Computed values

RbAgScF6 (Imma) by r²SCAN+rVV10 => cell volume per atom 17.0 Å3/atom
HgO (Cmcm) by HSE => calculated E$_g$^dir 3.03 eV
Li$_7$Mn$_3$O$_3$F$_7$ (P4/mmm) by r²SCAN+U => density 3.52 g/cc, energy relative to competing phases 42 meV per atom
Co$_4$Be$_3$P (I4/mmm) by r²SCAN => formation enthalpy -0.39 eV per atom